Calculated properties

low-density a-InGaZnO₄ (ρ = 4.75 g/cm³), 11 O atoms (those within 4 Å of the defect) at an O vacancy (charge +2; the missing O was bonded to 1 In and 2 Ga; nearest metals In at 2.5 Å, Ga at 2.6 Å, Ga at 2.8 Å, Zn at 3.3 Å and Zn at 3.3 Å)
functional: r²SCAN
remark: not checked against measurements; a learned potential made the glass; without the cell's charged background, about 0.2 eV higher per unit of positive charge
average initial-state O 1s BE shift vs. the same atoms in the defect-free cell: 0.32 eV